Formula	Symmetry	Method	Result
ReLiCsBr6	No. 163	r²SCAN+rVV10	E_form -1.1 eV per atom
MgY2Ca	No. 123	DFT (r2SCAN)	NN Y–Mg separation 3.24 angstrom; distance between nearest calcium atoms 3.79 angstrom
Au3Sr6N	No. 14	DFT (r2SCAN)	Fermi-level density of states g(E_F) in the presence of SOC 0.45 per eV per atom
LaCuZn2	F-43m	DFT (r2SCAN)	La-5d N(E_F) per eV per La atom 0.70; La-4f N(E_F) per eV per La atom 0.083; Cu-3d N(E_F) per eV per Cu atom 0.073; Zn-3d N(E_F) per eV per Zn atom 0.006